Calculated properties

magnesium and tantalum co-doped AlN, hexagonal BN-like polymorph with planarity enforced, 16.7% and 8.33% of cation sites respectively, on a wurtzite-phase (0001) template at +3% epitaxial strain, single quasirandom Al36Mg8Ta4N48 supercell by r²SCAN+rVV10 => unit-cell volume per cation site 19.95 Å³, axial ratio c/a 1.311, average in-plane normal stress, (σ_1 + σ_2)/2, tension positive -12.6 GPa
antipolar orthorhombic (Pbca) ZrO2 doped with 6.25 cat.% Mn, charge-compensated by oxygen vacancies on 3.12% of the O sites, 0 GPa, Zr30Mn2O62 quasirandom supercell, single configuration by r²SCAN+rVV10 => unit-cell volume per cation site 33.70 Å³, net cell spin moment with initial moments aligned parallel 10 μ_B
wurtzite Al0.75Sc0.25N:O with 6.25% anion-site substitution and 2.08% of cation sites vacant for charge compensation, (0001) film, +2% epitaxial strain, one Al35Sc12N45O3 SQS supercell by r²SCAN+rVV10 => unit-cell volume per cation site 22.90 Å³, axial ratio c/a 1.491, mean dimensionless internal parameter, u 0.4022, average in-plane normal stress, (σ_1 + σ_2)/2, tension positive 6.3 GPa
zinc- and niobium-codoped wurtzite GaN, with 16.7% and 8.33% of cation sites occupied, respectively, unstressed, one Ga36Zn8Nb4N48 SQS, uniform polarity inversion across the flat-layer hexagonal state by r²SCAN+rVV10 => transition-state cell volume normalized per cation site 22.64 Å³, (c/a)_TS 1.398, theoretical bandgap (at the transition state) 1.2 eV
strontium-doped ZrO2 in the polar Pca2_1 phase, Sr on 3.12% of cation sites with compensating V_O on 1.56% of O sites, in-plane lattice fixed to the polar phase's (111) plane at -3% biaxial strain, most stable orientation of this phase, one Zr31SrO63 special quasirandom structure by r²SCAN+rVV10 => unit-cell volume per cation site 32.98 Å³, average in-plane normal stress, (σ_1 + σ_2)/2, tension positive -12.2 GPa
Pca21-phase Hf0.5Zr0.5O2 doped with 6.25% Y and 6.25% Ga (cation-site basis) and containing 3.12% compensating O vacancies (O-site basis), fully relaxed, one Hf14Zr14Y2Ga2O62 SQS, uniform shift-across (SA) switching path through Pbcm, O passing through the cation planes by r²SCAN+rVV10 => transition-state cell volume normalized per cation site 33.04 Å³, theoretical bandgap (at the transition state) 4.0 eV
Sr-doped monoclinic Hf0.5Zr0.5O2 (P21/c) with Sr on 6.25% of cation sites and charge-compensating vacancies on 3.12% of O sites, in-plane lattice fixed to the polar phase's (111) plane at 0% biaxial strain, most stable orientation of this phase, one Hf15Zr15Sr2O62 special quasirandom structure by r²SCAN+rVV10 (remark: the monoclinic phase is strongly distorted) => unit-cell volume per cation site 35.75 Å³, average in-plane normal stress, (σ_1 + σ_2)/2, tension positive 2.6 GPa
Pca21-phase HfO2 doped with 6.25% Al and 6.25% Y (cation-site basis) and containing 3.12% compensating O vacancies (O-site basis), mechanically free, single SQS configuration Hf28Al2Y2O62, uniform polarization flip, spacer layers turn polar and polar layers turn into spacers by r²SCAN+rVV10 (remark: the polar phase is strongly distorted) => transition-state cell volume normalized per cation site 33.18 Å³, theoretical bandgap (at the transition state) 4.5 eV
antipolar orthorhombic (Pbca) Hf0.5Zr0.5O2 doped with 6.25 cat.% Al, charge-compensated by oxygen vacancies on 1.56% of the O sites, in-plane lattice fixed to the polar phase's (001) plane at -3% biaxial strain, most stable orientation of this phase, one Hf15Zr15Al2O63 special quasirandom structure by r²SCAN+rVV10 => unit-cell volume per cation site 32.53 Å³, average in-plane normal stress, (σ_1 + σ_2)/2, tension positive -3.7 GPa
Mg/Ti co-doped rocksalt AlN with 25% Mg and 25% Ti on the cation sites, 0 GPa, Al24Mg12Ti12N48 quasirandom supercell, single configuration by r²SCAN+rVV10 => unit-cell volume per cation site 17.97 Å³
wurtzite GaN doped with 16.7% In on the cation sites, unstressed, one Ga40In8N48 SQS, uniform polarity inversion across the flat-layer hexagonal state by r²SCAN+rVV10 => transition-state cell volume normalized per cation site 23.46 Å³, (c/a)_TS 1.418, theoretical bandgap (at the transition state) 1.5 eV
gadolinium-doped Hf0.5Zr0.5O2 in the polar Pca2_1 phase, Gd on 6.25% of cation sites with compensating V_O on 1.56% of O sites, in-plane lattice fixed to the polar phase's (001) plane at -1% biaxial strain, most stable orientation of this phase, one Hf15Zr15Gd2O63 special quasirandom structure by r²SCAN+rVV10 => unit-cell volume per cation site 33.49 Å³, average in-plane normal stress, (σ_1 + σ_2)/2, tension positive -4.6 GPa
ZrO2 in the tetragonal P42/nmc structure with Tm replacing 18.8% of the cations, charge-balanced by vacancies on 4.69% of the O sites, 0 GPa, Zr26Tm6O61 quasirandom supercell, single configuration by r²SCAN+rVV10 (remark: nearer to cubic than to tetragonal) => unit-cell volume per cation site 33.82 Å³
layered hexagonal (held flat) Al0.67Sc0.33N with B on 8.33% of the cation sites, clamped to the wurtzite phase's (0001) plane at -1% biaxial strain, one quasi-random Al28Sc16B4N48 cell by r²SCAN+rVV10 => unit-cell volume per cation site 20.87 Å³, axial ratio c/a 1.453, average in-plane normal stress, (σ_1 + σ_2)/2, tension positive -17.8 GPa
tetragonal (P42/nmc) ZrO2 doped with 18.8 at.% Sn (cation basis), 0 GPa, Zr26Sn6O64 quasirandom supercell, single configuration by r²SCAN+rVV10 => unit-cell volume per cation site 34.01 Å³
Pca2₁ Hf0.5Zr0.5O2 with 18.8% Ge on the cation sites, 0 GPa, Hf13Zr13Ge6O64 quasirandom supercell, single configuration by r²SCAN+rVV10 (remark: the polar phase is strongly distorted) => unit-cell volume per cation site 33.22 Å³, mean anion polar displacement (fluorite reference) 0.155 Å
barium-doped HfO2 in the polar Pca2_1 phase, Ba on 3.12% of cation sites with compensating V_O on 1.56% of O sites, (111) film, 0% epitaxial strain, one Hf31BaO63 SQS supercell by r²SCAN+rVV10 => unit-cell volume per cation site 33.40 Å³, mean anion polar displacement (fluorite reference) 0.290 Å, average in-plane normal stress, (σ_1 + σ_2)/2, tension positive -0.2 GPa
zinc blende Ga0.75Sc0.25N with Al on 25% of the cation sites, stress-free, one quasi-random Ga24Sc12Al12N48 cell by r²SCAN+rVV10 => unit-cell volume per cation site 23.57 Å³
wurtzite GaN with Mg on 25% of the cation sites and Ti on 25% of the cation sites, stress-free, one quasi-random Ga24Mg12Ti12N48 cell, uniform polarization reversal through the layered hexagonal structure by r²SCAN+rVV10 => transition-state cell volume normalized per cation site 22.42 Å³, (c/a)_TS 1.294, theoretical bandgap (at the transition state) 1.2 eV
aluminum-doped ZrO2 in the polar Pca2_1 phase, Al on 6.25% of cation sites with compensating V_O on 1.56% of O sites, (001) film, in-plane biaxial strain +1%, a single quasi-random Zr30Al2O63 configuration, best (lowest) unconstrained path found for reversing P in 32 f.u. by r²SCAN+rVV10 => transition-state cell volume normalized per cation site 34.19 Å³, theoretical bandgap (at the transition state) 4.0 eV
rock salt GaN with Er on 4.17% of the cation sites, stress-free, one quasi-random Ga46Er2N48 cell by r²SCAN+rVV10 => unit-cell volume per cation site 19.11 Å³
antipolar orthorhombic (Pbca) HfO2 with Y on 6.25% of the cation sites and compensating vacancies on 1.56% of the O sites, with the dopants filling adjacent cation planes in turn, normal to the polar phase's b axis, Hf30Y2O63 supercell, cell shape and volume relaxed to zero stress by r²SCAN+rVV10 => unit-cell volume per cation site 33.26 Å³
hexagonal Al0.75Sc0.25N (layered, basal planes fixed flat) with 12.5% Be cation-site occupancy and a compensating N-site vacancy fraction of 4.17%, 0 GPa, Al30Sc12Be6N46 quasirandom supercell, single configuration by r²SCAN+rVV10 => unit-cell volume per cation site 20.75 Å³, axial ratio c/a 1.251
magnesium-doped Hf0.5Zr0.5O2 in the polar Pca2_1 phase, Mg on 3.12% of cation sites with compensating V_O on 1.56% of O sites, (001) film, 0% epitaxial strain, one Zr16Hf15MgO63 SQS supercell by r²SCAN+rVV10 => unit-cell volume per cation site 33.50 Å³, mean anion polar displacement (fluorite reference) 0.273 Å, average in-plane normal stress, (σ_1 + σ_2)/2, tension positive 0.0 GPa